Calculated properties

An O atom (bonded to 3 Ga and 1 Zn; 3.09 Å from the defect) at interstitial H (charge +1; as a hydroxyl; nearest metals Ga at 2.3 Å, Zn at 2.4 Å, Zn at 2.5 Å, Ga at 2.6 Å and Zn at 3.2 Å) in melt-quenched amorphous InGaZnO4 (quench rate 3 K/ps) was studied in DFT (r2SCAN) (remark: not checked against measurements; a learned potential made the glass; without the cell's charged background, about 0.2 eV higher per unit of positive charge; with the core hole its sign may differ), where its initial-state O 1s core-level binding energy shift relative to the O average in the defect-free film equals 0.52 eV and its initial-state O 1s core-level binding energy shift relative to the same atom in the defect-free structure equals -0.04 eV.